{"compound": "Si(100)-(2×1):OH,H (1 OH + 1 H per dimer, all OH on one side of the row)", "system": "reaction O-H* + O-Sn(NMe2)3* → (O)2Sn(NMe2)2* + HNMe2 (later ligand exchange; following O-H* + Sn(NMe2)4 → O-Sn(NMe2)3* + HNMe2; the grafted Sn is bonded to one O of the surface), lateral cell size 1.18 nm²", "method": "rev-vdW-DF2//r²SCAN+rVV10", "remark": "r2SCAN+rVV10 missed its lab check on barriers; may be largely strain", "reaction barrier [eV]": 0.30, "reverse barrier from the adsorbed products [eV]": 0.48, "largest energy rise from any state to any later state along the reaction coordinate, including product desorption [eV]": 0.54}
{"compound": "H-terminated Ge(111) (one H per surface Ge atom)", "system": "etch step (*Ge)GeH2F + HF(g) + H2O(g) → *GeH + GeH2F2(g) + H2O(g) (HF breaking the last Ge-Ge back bond, with H2O as the proton's relay), 1.25 nm² slab model", "method": "r²SCAN+rVV10", "remark": "this method missed its lab check on barriers; a higher saddle may lie on the way; the saddle covers only part of the step", "Ea (from the adsorbed state) [eV]": 1.57, "ETS (relative to separated reactants) [eV]": 0.55, "reverse barrier from the adsorbed products [eV]": 1.10}
{"compound": "β-phase Si₃N₄(0001) at coverages of 6.0 NH₂ nm⁻² and 6.0 NH nm⁻²", "system": "reaction N-Zr(NEtMe)3* + NH3 + NH3 → N-Zr(NH2)(NEtMe)2* + HNEtMe + NH3 (co-reactant's ligand exchange; following N-H* + Zr(NEtMe)4 → N-Zr(NEtMe)3* + HNEtMe; the grafted Zr is bonded to one NH and one NH2 of the surface), lateral cell size 1.50 nm²", "method": "r²SCAN+rVV10", "remark": "this method missed its lab check on barriers; a higher saddle may lie on the way", "activation energy Ea measured from the adsorbed state [eV]": 1.31, "energy of the transition state with respect to the infinitely separated reactants [eV]": 0.26, "reverse barrier from the adsorbed products [eV]": 0.66}
{"compound": "α-quartz SiO₂ (0001), 9.7 F/nm²", "system": "etch step (*O)2SiF2 + Cl(g) → (*O)SiClF2 + *O• (Cl• breaking the Si-O back bond, from the Si side), A = 1.44 nm² per surface cell", "method": "rev-vdW-DF2//r²SCAN+rVV10", "remark": "r2SCAN+rVV10 missed its lab check on barriers; semilocal DFT tends to lower or remove radicals' barriers", "Ea from the adsorbed state [eV]": 1.24, "activation barrier in the reverse direction [eV]": 0.04, "overall barrier (largest rise from any state to a later one) [eV]": 1.24}
{"compound": "glassy Y₂Si₂O₇", "system": "reaction Si-O + NH3 → Si-NH2 + H-O of one molecule with one Si-O bond, at a 1.64 Å scissile bond chosen as representative, where the attacked silicon has 4 O ligands and the leaving oxygen binds 2 Si and 1 Y at 101° and 121° to the bond", "method": "PBE0-D3(BJ) on r²SCAN+rVV10 geometries", "remark": "barely checked against measurements; a learned potential made the glass; other bonds change too; probably about 0.2 eV too low, to judge by coupled cluster on molecules; the search is unsure in glasses with a metal; the highest of 2 saddles", "ETS − E(lowest state of the molecule beside the bond) [eV]": 0.18}